First-principles data

Within HSEsol, a 2D form of GeSSe (space group P3m1, trigonal) (4 layers) (remark: doubtful: the step to a band edge, which was taken from another method's bands, may not hold here) is found to have a calculated band gap of 0.18 eV.